{"compound": "GaGeNi4", "space_group": "No. 31", "method": "DFT (PBEsol)", "formation energy from the elements [eV/atom]": -0.39}
{"compound": "AlNaS2", "space_group": "No. 166", "method": "r2SCAN meta-GGA", "formation energy from the elements [eV/atom]": -1.39}
{"compound": "FeVO4", "space_group": "I41md", "method": "r2SCAN meta-GGA", "formation energy from the elements [eV/atom]": -2.08, "observed": "FeVO4 (P-1): formation enthalpy = -2.0072 eV/atom (298 K)"}
{"compound": "Al3LaPt2", "space_group": "No. 12", "method": "r2SCAN meta-GGA", "formation energy from the elements [eV/atom]": -1.10}
{"compound": "LaEuO2Se", "space_group": "I4mm", "method": "r2SCAN meta-GGA", "formation energy from the elements [eV/atom]": -3.06}
{"compound": "CsLiS4W", "space_group": "No. 82", "method": "r²SCAN+rVV10", "formation energy from the elements [eV/atom]": -1.10}
{"compound": "NaFeCr2O8", "space_group": "C2/m", "method": "r2SCAN meta-GGA", "formation energy from the elements [eV/atom]": -1.85}
{"compound": "AuBiF6", "space_group": "No. 15", "method": "r2SCAN meta-GGA", "formation energy from the elements [eV/atom]": -1.86}
{"compound": "MnMoSi", "space_group": "No. 63", "method": "r2SCAN meta-GGA", "formation energy from the elements [eV/atom]": -0.33}
{"compound": "ITeZr", "space_group": "No. 2", "method": "r2SCAN meta-GGA", "formation energy from the elements [eV/atom]": -1.06}
{"compound": "AlPdSc", "space_group": "No. 194", "method": "r2SCAN meta-GGA", "formation energy from the elements [eV/atom]": -0.84}
{"compound": "As2CoLi2V", "space_group": "No. 115", "method": "DFT (PBE)", "formation energy from the elements [eV/atom]": -0.54}
{"compound": "BaCaN4Re2", "space_group": "No. 123", "method": "r2SCAN meta-GGA", "formation energy from the elements [eV/atom]": -0.57}
{"compound": "MgMnTe2", "space_group": "No. 164", "method": "r²SCAN+rVV10", "formation energy from the elements [eV/atom]": -0.76}
{"compound": "Au2BrI", "space_group": "No. 12", "method": "r²SCAN+rVV10", "formation energy from the elements [eV/atom]": -0.05}
{"compound": "La3Al4B12", "space_group": "I4/mmm", "method": "DFT (PBE)", "formation energy from the elements [eV/atom]": -0.46}
{"compound": "AlCs2GdO4", "space_group": "No. 82", "method": "r2SCAN meta-GGA", "formation energy from the elements [eV/atom]": -2.73}
{"compound": "Br3GeK", "space_group": "No. 74", "method": "r²SCAN+rVV10", "formation energy from the elements [eV/atom]": -1.13}
{"compound": "O6OsPb2Zn", "space_group": "No. 12", "method": "r2SCAN meta-GGA", "formation energy from the elements [eV/atom]": -1.26}
{"compound": "I5NbTi", "space_group": "No. 2", "method": "r²SCAN+D4", "formation energy from the elements [eV/atom]": -0.78}
{"compound": "MnAs2O6", "space_group": "P-31m", "method": "r²SCAN+U+rVV10", "formation energy from the elements [eV/atom]": -1.64}
{"compound": "INiSe", "space_group": "No. 156", "method": "r²SCAN+rVV10", "formation energy from the elements [eV/atom]": -0.16}
{"compound": "BiCoO3", "space_group": "No. 62", "system": "NSP calculation", "method": "r²SCAN+U", "formation energy from the elements [eV/atom]": -1.19}
{"compound": "AcAg3O6Y2", "space_group": "No. 193", "method": "r2SCAN meta-GGA", "formation energy from the elements [eV/atom]": -2.41}